In₃GaP₂Sb₂ (space group #5), +3% biaxial strain in the (100) plane / r²SCAN / longest distance from Ga to its first shell of neighbours 2.691 Å / strain normal to the (100) plane -3.202 %
SrCa2Ga4 (space group Immm), +2.4% biaxial strain in the (001) plane / r²SCAN (remark: doubtful: two programs disagree under PBEsol) / longest distance from Ga to its first shell of neighbours 2.539 Å
GaIn₄P₂As₃ (space group #44), +1% biaxial strain in the (001) plane / r²SCAN / longest distance from Ga to its first shell of neighbours 2.502 Å / strain normal to the (001) plane -1.047 %
In₂GaAlSe₄ (space group #5), +3% biaxial strain in the (001) plane / r²SCAN / longest distance from Ga to its first shell of neighbours 2.423 Å / strain normal to the (001) plane -4.315 %
InGa₃As₂Sb₂ (space group #38) / r²SCAN / longest distance from Ga to its first shell of neighbours 2.643 Å
Al₃Ga₂Sb₂As₃ (space group #8), +0.5% biaxial strain in the (001) plane / HSE / longest distance from Ga to its first shell of neighbours 2.634 Å / strain normal to the (001) plane -0.367 %
GaAlAsSb (space group #25) / r²SCAN / longest distance from Ga to its first shell of neighbours 2.620 Å
YSc2GaN4 (space group Cmmm), -2.4% biaxial strain in the (001) plane / r²SCAN / longest distance from Ga to its first shell of neighbours 2.219 Å / strain normal to the (001) plane 1.468 %
TiGaSi (space group #63), at 3 GPa / r²SCAN / longest distance from Ga to its first shell of neighbours 3.127 Å / change in volume -2.287 %
ordered Ga₀.₅Al₀.₅N (space group #31), -3% biaxial strain in the (001) plane / r²SCAN / longest distance from Ga to its first shell of neighbours 1.937 Å / strain normal to the (001) plane 1.478 %
GaAl4N5 (space group Immm), -3% uniaxial strain along [010] / r²SCAN / longest distance from Ga to its first shell of neighbours 2.104 Å / mean transverse strain 0.953 %
Y3GaO6 (space group Cmc21), at 8 GPa / HSE / longest distance from Ga to its first shell of neighbours 1.856 Å / change in volume -4.734 %